Simulation summary

## BaI2 (space group Fm-3m)
PET-MAD-S 1.6 (machine-learned potential) results
G_VRH: 6.55 GPa
Young's modulus (Voigt–Reuss–Hill average): 17.82 GPa
single-crystal elastic constant C11: 38.66 GPa
single-crystal elastic constant C12: 12.68 GPa
single-crystal elastic constant C44: 3.98 GPa
Hill-averaged Poisson ratio: 0.361

## Ru-Co compound RuCo (space group Pm, #6)
SevenNet-l3i5 (machine-learned potential) results
G_VRH: 76.90 GPa
Young's modulus (Voigt–Reuss–Hill average): 206.7 GPa

## Al5InAsSb5 (space group Cm, #8)
PET-OMAD-S (machine-learned potential) results
G_VRH: 26.28 GPa
Young's modulus (Voigt–Reuss–Hill average): 67.25 GPa
Hill-averaged Poisson ratio: 0.280
Vickers hardness predicted by an empirical model: 3.968 GPa
longitudinal acoustic velocity (polycrystalline average): 4.375 km/s
isotropic aggregate VS: 2.420 km/s

## YScAlN3 (yttrium scandium aluminum nitride) (space group P3m1, #156)
PET-OMat-S (machine-learned potential) results
G_VRH: 105.7 GPa
Young's modulus (Voigt–Reuss–Hill average): 266.5 GPa
single-crystal elastic constant C11: 342.2 GPa
single-crystal elastic constant C12: 127.2 GPa
single-crystal elastic constant C13: 82.79 GPa
single-crystal elastic constant C33: 400.4 GPa

## Mg3ZnSi2O8 (space group R-3m)
rigid-ion Morse (force field) results
G_VRH: 100.5 GPa
Young's modulus (Voigt–Reuss–Hill average): 255.4 GPa
single-crystal elastic constant C11: 323.4 GPa
single-crystal elastic constant C12: 121.6 GPa
single-crystal elastic constant C13: 110.6 GPa
single-crystal elastic constant C33: 337.5 GPa

## Pd-Au compound PdAu7 (space group Cmmm, #65)
EAM (force field) results
G_VRH: 30.36 GPa
Young's modulus (Voigt–Reuss–Hill average): 85.98 GPa

## Al-Mn compound Al3Mn (space group Pm-3m, #221)
SevenNet-0 (machine-learned potential) results
G_VRH: 17.61 GPa
Young's modulus (Voigt–Reuss–Hill average): 49.42 GPa
single-crystal elastic constant C11: 93.72 GPa
single-crystal elastic constant C12: 81.45 GPa
single-crystal elastic constant C44: 34.43 GPa
Hill-averaged Poisson ratio: 0.404

## CdI2-type hafnium diselenide
CHGNet 0.3.0+D3(BJ) (machine-learned potential) results
G_VRH: 10.99 GPa
Young's modulus (Voigt–Reuss–Hill average): 29.40 GPa
single-crystal elastic constant C11: 55.14 GPa
single-crystal elastic constant C12: 20.40 GPa
single-crystal elastic constant C13: 19.36 GPa
single-crystal elastic constant C33: 44.18 GPa

## Fe-Pt-Ni compound Fe5Pt3Ni2 (space group P4/mmm, #123)
PET-OMat-S (machine-learned potential) results
G_VRH: 96.76 GPa
Young's modulus (Voigt–Reuss–Hill average): 246.9 GPa
single-crystal elastic constant C11: 352.7 GPa
single-crystal elastic constant C12: 45.55 GPa
single-crystal elastic constant C13: 144.0 GPa
single-crystal elastic constant C33: 279.3 GPa

## BAl2P2As (space group Imm2, #44)
PET-OMAD-S (machine-learned potential) results
G_VRH: 53.84 GPa
Young's modulus (Voigt–Reuss–Hill average): 135.7 GPa
Hill-averaged Poisson ratio: 0.260
Vickers hardness predicted by an empirical model: 8.130 GPa
longitudinal acoustic velocity (polycrystalline average): 7.308 km/s
isotropic aggregate VS: 4.159 km/s

## Ca-Hf-Pd compound CaHfPd10 (space group P6/mmm, #191)
PET-OMat-S (machine-learned potential) results
G_VRH: 52.13 GPa
Young's modulus (Voigt–Reuss–Hill average): 138.5 GPa
single-crystal elastic constant C11: 210.9 GPa
single-crystal elastic constant C12: 107.6 GPa
single-crystal elastic constant C13: 82.17 GPa
single-crystal elastic constant C33: 242.8 GPa

## vacancy-ordered double perovskite cesium hexachlorotitanate
PBE results
G_VRH: 4.27 GPa
Young's modulus (Voigt–Reuss–Hill average): 10.98 GPa
single-crystal elastic constant C11: 13.19 GPa
single-crystal elastic constant C12: 6.27 GPa
single-crystal elastic constant C44: 4.91 GPa

## K2Ca2Cl5Br (space group Cmmm, #65)
PET-MAD-S 1.6+D3(BJ) (machine-learned potential) results
G_VRH: 6.95 GPa
Young's modulus (Voigt–Reuss–Hill average): 19.10 GPa
Hill-averaged Poisson ratio: 0.374
longitudinal acoustic velocity (polycrystalline average): 3.949 km/s
isotropic aggregate VS: 1.774 km/s
Debye temperature derived from elastic moduli: 189.2 K

## Cs2AgGaF6 (space group Fm-3m)
PBE results
G_VRH: 16.18 GPa
Young's modulus (Voigt–Reuss–Hill average): 43.43 GPa
single-crystal elastic constant C11: 64.09 GPa
single-crystal elastic constant C12: 36.83 GPa
single-crystal elastic constant C44: 18.14 GPa

## Hf2CoNiSi2 (hafnium cobalt nickel silicide) (space group R3m, #160)
PET-OMat-S (machine-learned potential) results
G_VRH: 74.10 GPa
Young's modulus (Voigt–Reuss–Hill average): 191.2 GPa
single-crystal elastic constant C11: 246.0 GPa
single-crystal elastic constant C12: 101.0 GPa
single-crystal elastic constant C13: 108.1 GPa
single-crystal elastic constant C33: 241.9 GPa

## cubic CaRuO3 (space group Pm-3m)
SevenNet-0 (machine-learned potential) results
G_VRH: 40.94 GPa
Young's modulus (Voigt–Reuss–Hill average): 113.8 GPa
single-crystal elastic constant C11: 221.9 GPa
single-crystal elastic constant C12: 148.1 GPa
single-crystal elastic constant C44: 43.86 GPa
Hill-averaged Poisson ratio: 0.390

## Ga2PAs (space group P3m1, #156), at the lattice parameters of In2PAs
PBEsol results
remark: doubtful
G_VRH: 31.54 GPa
Young's modulus (Voigt–Reuss–Hill average): 62.82 GPa
single-crystal elastic constant C11: 64.19 GPa
single-crystal elastic constant C12: 2.02 GPa
single-crystal elastic constant C13: -4.59 GPa
single-crystal elastic constant C33: 72.83 GPa

## SrPbTi2O6 (strontium lead titanium oxide) (space group I4mm, #107)
PBE results
G_VRH: 42.56 GPa
Young's modulus (Voigt–Reuss–Hill average): 106.8 GPa
single-crystal elastic constant C11: 271.8 GPa
single-crystal elastic constant C12: 72.17 GPa
single-crystal elastic constant C13: 69.25 GPa

## Hf2NbCN2 (space group I4mm, #107)
PET-OMat-S (machine-learned potential) results
G_VRH: 148.5 GPa
Young's modulus (Voigt–Reuss–Hill average): 373.4 GPa
single-crystal elastic constant C11: 453.1 GPa
single-crystal elastic constant C12: 203.9 GPa
single-crystal elastic constant C13: 126.6 GPa
single-crystal elastic constant C33: 492.4 GPa

## Co-Cu-Al compound CoCu2Al (space group R3m, #160)
PET-OMat-S (machine-learned potential) results
G_VRH: 50.52 GPa
Young's modulus (Voigt–Reuss–Hill average): 134.8 GPa
single-crystal elastic constant C11: 213.3 GPa
single-crystal elastic constant C12: 100.7 GPa
single-crystal elastic constant C13: 84.53 GPa
single-crystal elastic constant C33: 251.9 GPa

## GaAl3B2N6 (space group P3m1, #156)
PET-MAD-S 1.6 (machine-learned potential) results
G_VRH: 99.01 GPa
Young's modulus (Voigt–Reuss–Hill average): 260.0 GPa
single-crystal elastic constant C11: 338.9 GPa
single-crystal elastic constant C12: 195.1 GPa
single-crystal elastic constant C13: 117.7 GPa
single-crystal elastic constant C33: 565.3 GPa

## KBa4Bi3O (potassium barium bismuth oxide) (space group I4/mcm, #140)
PBE results
G_VRH: 15.11 GPa
Young's modulus (Voigt–Reuss–Hill average): 37.12 GPa
single-crystal elastic constant C11: 42.77 GPa
single-crystal elastic constant C12: 9.99 GPa
single-crystal elastic constant C13: 14.28 GPa

## CdCuAl4O8 (cadmium copper aluminum oxide) (space group F-43m, #216)
SevenNet-l3i5 (machine-learned potential) results
G_VRH: 56.21 GPa
Young's modulus (Voigt–Reuss–Hill average): 152.4 GPa
single-crystal elastic constant C11: 218.1 GPa
single-crystal elastic constant C12: 155.7 GPa
single-crystal elastic constant C44: 83.27 GPa

## titanium arsenide (space group Fm-3m, #225)
MACE-MPA-0 (machine-learned potential) results
G_VRH: 71.67 GPa
Young's modulus (Voigt–Reuss–Hill average): 177.3 GPa
single-crystal elastic constant C11: 301.5 GPa
single-crystal elastic constant C12: 17.86 GPa
single-crystal elastic constant C44: 43.68 GPa
Hill-averaged Poisson ratio: 0.237